First-principles data

compound  symmetry  system  method  remark  result
heavily doped SiGe (F-43m) with 1.56% substitution of Si by Tl ([Tl] = 3.7×10²⁰ cm⁻³)  -  ordered alloy supercell, periodic charge-neutral doping, pristine r2SCAN lattice constants, SOC not included  LAK on r²SCAN geometries  the same calculation in HSE06 missed its lab check  computed change in the band gap (undoped host with as many holes in jellium) 0.007 eV; optical effective mass (undoped host with as many holes in jellium) 0.314 m_e; unscreened plasma energy (undoped host with as many holes in jellium) 1.27 eV
amorphous In-Ga-Zn-O (In:Ga:Zn = 1:3:6)  -  O atom (neighbours Zn at 1.87 Å (which has 4 O), Zn at 1.97 Å (4 O), Zn at 2.03 Å (4 O), In at 2.23 Å (5 O); 3.72 Å from the defect) at an O vacancy (charge +2; the missing O was bonded to 1 In and 3 Zn; nearest metals Zn at 2.0 Å, Zn at 2.0 Å, In at 2.4 Å, Zn at 2.5 Å and Zn at 2.9 Å), broadening = 1 eV, energy calibrated to expt. ZnO peak  LAK with a full core hole on r²SCAN geometries  not checked against measurements; a learned potential made the glass  peak cross-section of the O K-edge absorption (1st of 4 peaks) 0.92 Mb; peak cross-section of the O K-edge absorption (2nd of 4 peaks) 0.76 Mb; peak cross-section of the O K-edge absorption (3rd of 4 peaks) 0.80 Mb; peak cross-section of the O K-edge absorption (4th of 4 peaks) 0.45 Mb
Ir(111), with a quarter layer of O in fcc hollows (2×2)  -  surface Ir atom (bonded to 9 Ir, and to Br of the adsorbate; 1.2 Å below the adsorbate-free surface's top heavy atom; one of 2 alike) beside intact adsorbed TiBr4, coverage 0.98 per nm²  r²SCAN on r²SCAN+rVV10 geometries  at best metastable, as a reacted form is lower; a bond of the surface opens  Bader charge of Ir (ground state) 0.03 e; Bader charge of Ir (with the core hole, counting its charge) -0.13 e; range of the initial-state Ir 4f7/2 shifts over the like atoms (highest less lowest) 0.23 eV
NiSi  Pnma  K migration by the vacancy mechanism, on Si's site, paired with a vacancy of Si, axes b < a < c  RPBE on r²SCAN geometries  the same calculation in r2SCAN missed its lab check; an upper bound  activation energy of diffusion at a fixed vacancy concentration 0.17 eV
alpha-quartz silica  P3_221, no. 154  C_Si–Vac_O center, spin magnetic moments of 0 and 1 μB in charge states 0 and -1, respectively, metastable in charge state -1  HISS + one-dimensional multiphonon theory with HSE06 coupling  from an extrapolated curve; such values missed their lab check badly, and real capture can be far faster  direct multiphonon capture cross-section at 300 K (electron capture at charge 0) 4.7e-18 cm²
bare Al(111)  -  C atom (in C4F4; bonded to C, and to 3 Al of the surface) of reacted hexafluorobutadiene (split into 2 × F (on Al) and C4F4 (on Al)), coverage 0.91 per nm²  r²SCAN ΔSCF on r²SCAN+rVV10 geometries  not checked against measurements; other products may be lower  core-level C 1s binding-energy shift (relative to C bonded to 2 F and C in gaseous C4F6, after adding the adsorbate-free surface's work function) -9.67 eV; initial-state part of the C 1s shift (relative to C bonded to 2 F and C in gaseous C4F6, after adding the adsorbate-free surface's work function) -5.78 eV; final-state (screening) part of the C 1s shift (relative to C bonded to 2 F and C in gaseous C4F6, after adding the adsorbate-free surface's work function) -3.89 eV
amorphous indium-zinc oxide (2:1 In:Zn)  -  O atom (neighbours In at 2.09 Å (which has 5 O), In at 2.15 Å (6 O), In at 2.18 Å (5 O), In at 2.31 Å (6 O); 2.48 Å from the defect) at an O vacancy (charge +2; the missing O was bonded to 4 In; nearest metals In at 2.1 Å, In at 2.3 Å, In at 2.5 Å, In at 2.6 Å and In at 3.3 Å)  r2SCAN meta-GGA  not checked against measurements; a learned potential made the glass; without the cell's charged background, about 0.2 eV higher per unit of positive charge; with the core hole its sign may differ  initial-state O 1s binding-energy shift (relative to its element's mean in the defect-free film) 0.22 eV; initial-state O 1s binding-energy shift (relative to the same atom without the defect) 0.70 eV
HfB2  P6/mmm  interstitial N, under 1 bar of N2, if no compound forms  PBEsol on rescaled r²SCAN geometries  not checked against measurements  log10 of the solubility in N atoms per host atom (100 °C) -52.0; log10 of the solubility in N atoms per host atom (400 °C) -30.7; log10 of the solubility in N atoms per host atom (800 °C) -20.8
Ti at the coherent Cu(111)/bilayer h-BN interface  -  solute occupying the most compressed Cu site, one per 0.66 nm², surface cells matched 1:1, rotated by 0°, BN strained 0.7% and 0.7%  r²SCAN+rVV10  not checked against measurements; an idealized interface, with no sites tried inside the BN  segregation energy from a substitutional site in bulk Cu (negative if bound) -0.04 eV
wurtzite aluminum nitride  -  Hf_Al–Zn_Al center, charge +1, spin 1/2, about Cs symmetry, nucleus: Hf with 5 N at 2.02 to 2.94 Å, part of the defect, 4.98 Å from the atom with the most spin  DD-PBE0 on HSE06 geometries  -  net spin on the atom (in its Voronoi cell) 0.003 electrons
the transition state of the gas-phase ligand exchange Si(CH3)(OCH3)3 + Al(CH3)3 → Si(CH3)2(OCH3)2 + Al(CH3O)(CH3)2  -  singlet path  ωB97X-D3(BJ)  -  Si-O distance (breaking bond) 1.83 Å; Si-O Mayer bond order (breaking bond) 0.66; Al-C distance (breaking bond) 2.11 Å; Al-C Mayer bond order (breaking bond) 0.58; Si-C distance (forming bond) 2.19 Å; Si-C Mayer bond order (forming bond) 0.61
amorphous Ga2O3 (a-Ga2O3)  -  Ga atom (bonded to 4 O at 1.82 to 1.87 Å) (the higher in coupling of 2 such), pristine structure from quench run 8  HSE06 on r²SCAN geometries  such values missed their lab check; a learned potential made the glass; the sign means little, as η is near 1  quadrupole coupling C_Q of ⁷¹Ga 20.7 MHz
anatase titanium dioxide  -  point defect N_O, spin magnetic moments of 1 and 0 μB in charge states +2 and +1, respectively, metastable in charge state +1  DD-r²SCAN  one charge is never the lowest (negative U); it has rearranged away from the named sites; a lower electronic state was found; one vibration describes it poorly; the host also self-traps holes; such barriers missed their lab check, and real ones can be far lower  classical capture barrier from the configuration-coordinate curves (hole capture at charge +1) 0.90 eV; Marcus capture barrier (hole capture at charge +1) 0.54 eV
cubic gallium arsenide  -  Ga_As–Ga_As center, charge 0, spin 1, about Cs symmetry, nucleus: As with 4 Ga at 2.45 to 2.47 Å, 3.91 Å from the atom with the most spin  HSE06 hybrid DFT  the ground state is unsure; the isotropic part lacks core polarization; in a test radical the isotropic part was over 25% off the all-electron value  principal ⁷⁵As hyperfine value (smallest in size) 16.7 MHz; principal ⁷⁵As hyperfine value (middle in size) 42.3 MHz; principal ⁷⁵As hyperfine value (largest in size) 56.8 MHz
detachment of CH3 from surface-bound Hf(CH3), with both CH3 and Hf staying adsorbed, on Hf/N-terminated HfN(100)  -  -  harmonic transition-state theory on optB88-vdW//rev-vdW-DF2  the same calculation in rev-vdW-DF2 missed its lab check on barriers  log10 of the forward rate constant in s⁻¹ (200 °C) 1.8; log10 of the forward rate constant in s⁻¹ (300 °C) 3.7; log10 of the forward rate constant in s⁻¹ (400 °C) 5.1; log10 of the backward rate constant in s⁻¹ (300 °C, per site at unit coverages) 7.9
Cl/NH-terminated β-Si3N4(0001) (6.0 Cl/nm², 6.0 NH/nm²)  -  etch step (*N)SiCl3 + HCl(g) → *NH + SiCl4(g) (HCl breaking the last Si-N back bond; once the site has reacted with 2 HCl), periodic slab with a lateral area of 1.50 nm²  HSE06-D3(BJ)//r²SCAN+rVV10 with a CCSD(T) cluster correction  r2SCAN+rVV10 missed its lab check on barriers; includes the strain of a crowded layer  activation barrier (from the adsorbed state) 1.52 eV; transition-state energy (relative to the separated reactants) 1.35 eV; reverse barrier (from the adsorbed products) 2.73 eV; overall barrier (largest rise from any state to a later one, desorption included) 1.52 eV
monoclinic zirconia  P2_1/c, no. 14  N_O–N_O center, charge -1, spin 1/2, on the O site with 4 Zr at a mean 2.21 Å and the O site with 4 Zr at a mean 2.21 Å, about Ci symmetry, nucleus: Zr with 6 O at 2.07 to 2.27 Å and 1 N at 2.27 Å, 2.27 Å from the atom with the most spin, mean of 2 alike  HSE06 hybrid DFT  this charge is never the stable one; the isotropic part lacks core polarization  axial ⁹¹Zr hyperfine coupling b (A∥ = a + 2b) -3.25 MHz
reaction Ni(EtCp)2(g) + 2 SiH3N(CH3)2(g) → NiSi2(s) + 2 cyclo[C(CHCH3)CHCHCHCH](g) + 2/7 cyclo[C(CCH2)CHCHCHCH](g) + 2 HCN(g) + 57/7 H2(g)  -  -  RPBE//rev-vdW-DF2  this method missed its lab check, putting depositions too far uphill  electronic reaction energy 5.34 eV; reaction free energy with each gas at 1 bar (200 °C) -1.85 eV; reaction free energy with each gas at 1 bar (300 °C) -3.05 eV; reaction free energy with each gas at 1 bar (400 °C) -4.26 eV
bare hexagonal La2O3(0001)  -  F atom (bonded to 3 La of the surface; F-surface La 2.51 to 2.62 Å; one of 2 alike) of reacted hexafluorobutadiene (split into 3 × F (on La) and C4F3 (on La and O)), coverage 0.83 per nm²  HSE06 ΔSCF on r²SCAN+rVV10 geometries  its lab check passed, but had no case like this; other products may be lower; a little less sure, as it converged slowly  core-level F 1s binding energy (from the vacuum level of the adsorbate-free surface, calibrated to one measured line) 688.07 eV
amorphous gallium-zinc oxide (2:1 Ga:Zn)  -  Ga atom (bonded to 5 O at 1.83 to 2.18 Å), pristine structure from quench run 5  HSE06 on r²SCAN geometries  such values missed their lab check; a learned potential made the glass; the sign means little, as η is near 1  quadrupole coupling C_Q of ⁷¹Ga 19.2 MHz
h-boron nitride  P6_3/mmc, no. 194  C_B–Vac_N center, q=-1, S=1/2, approx. C1, expt. lattice  PBEsol on HSE06 geometries  this charge is never the stable one  net spin on all the B atoms 0.21 electrons; net spin on all the C atoms 0.54 electrons; net spin on all the N atoms 0.25 electrons
bare Rh(111) substrate  -  ordered monolayer of the alcohol C12H26O (R-OH → RO* + ½ H2, R = dodecyl)  BEEF-vdW on rev-vdW-DF2 geometries  this kind of calculation missed its lab check  packing density with the lowest energy per molecule (out of 4.02, 4.6 and 5.36) 5.36 molecules/nm²
subsurface interstitial O under the Pt(111) surface  -  the most weakly bound atom of an adsorbed layer of 10.6 O atoms/nm² (5 per cell), with the others left on the surface, most stable site up to 2.15 Å deep  rev-vdW-DF2  the layer reconstructs the surface, and other reconstructions may be lower  largest displacement of a host atom (in the cell, from all its O atoms together) 1.66 Å; strain energy of the host lattice (in the cell, from all its O atoms together) 5.11 eV
second TS of aqueous Al–N bond scission by the HF/H3O⁺ pair in Al(OH)F(H2O)-NHAl(OH)2(H2O) (a molecular model of AlN)  -  3 further explicit waters, etchant at 1 mol/L, its parts already together, a path on which the metal first binds the new group; at this point: Al-N breaks  ωB97M-V/SMD//B3LYP-D4  -  Al-N Wiberg bond order (bond to the leaving group) 0.11; intrinsic atomic orbital charge on the central Al 1.58 e; intrinsic atomic orbital charge on the leaving N -1.05 e